DFT (r2SCAN) gives orthorhombic Y3Cu4Si4 (space group No. 71) a computed band gap of 0.0 eV.
r2SCAN+rVV10 predicts that orthorhombic TaI2Br2 (space group No. 71) has a computed band gap of 1.2 eV.
r2SCAN+rVV10 predicts that Ag2GeSiTe4 (space group Fmm2) has a computed band gap of 0.1 eV.
hybrid DFT (HSE06) gives Ba2NbVO6 (space group I4/mmm) a computed band gap of 1.7 eV.